Calculated properties

1. exit-channel complex of the gas-phase InCl₃ + SiH₄ → In(SiH₃)Cl₂ + HCl silylation, spin singlet: PW6B95-D3(BJ)//ωB97X-D3(BJ) (remark: not checked against measurements) H(298 K) − ΣH(free reactants, 298 K) 25.7 kJ/mol
2. product adduct in the gas-phase ligand-exchange reaction of Al(CH₃)₂Cl with Zn(C₂H₅)₂ to give Al(C₂H₅)(CH₃)Cl and Zn(C₂H₅)(CH₃), spin singlet: ωB97M-V//ωB97X-D3(BJ) (remark: not checked against measurements) H(298 K) − ΣH(free reactants, 298 K) -60.2 kJ/mol
3. the reactant complex of the gas-phase reaction HfCp2Cl2 + C6H5OH → Hf(OC6H5)CpCl2 + CpH, singlet; second reactant: a molecular model of a phenolic hydroxyl; surface modeled: an oxidised carbon mask, or a resist: ωB97M-V//ωB97X-D3(BJ) (remark: not checked against measurements) H(298 K) − ΣH(free reactants, 298 K) -37.7 kJ/mol
4. entrance-channel complex of the gas-phase TaBr₅ + AlCl₃ → TaBr₄Cl + AlBrCl₂ exchange reaction, spin singlet: ωB97M-V//ωB97X-D3(BJ) (remark: not checked against measurements) H(298 K) − ΣH(free reactants, 298 K) -54.8 kJ/mol
5. reactant complex of the gas-phase oxidative addition Ir(acac)(CO) + H2O → IrH(acac)(OH)(CO), singlet; acac: acetylacetonate: ωB97M-V//ωB97X-D3(BJ) (remark: not checked against measurements) H(298 K) − ΣH(free reactants, 298 K) -123.9 kJ/mol
6. an intermediate of the gas-phase oxidative addition W(CO)5 + CH4 → WH(CH3)(CO)5, singlet, with both the old and the new bonds, off the path: PBE0-D3(BJ)//ωB97X-D3(BJ) (remark: not checked against measurements) H(298 K) − ΣH(free reactants, 298 K) -41.1 kJ/mol
7. reactant complex of the gas-phase ligand exchange Ni(CH2CHCH2)Cp + AlH3 → NiHCp + AlH2(CH2CHCH2), spin singlet: PBE0-D3(BJ)//ωB97X-D3(BJ) (remark: not checked against measurements) H(298 K) − ΣH(free reactants, 298 K) -92.2 kJ/mol
8. product adduct in the gas-phase ligand-exchange reaction of InF₃ with Si₂H₆ to give InHF₂ and SiH₃SiH₂F, spin singlet: PW6B95-D3(BJ)//ωB97X-D3(BJ) (remark: not checked against measurements) H(298 K) − ΣH(free reactants, 298 K) -159.6 kJ/mol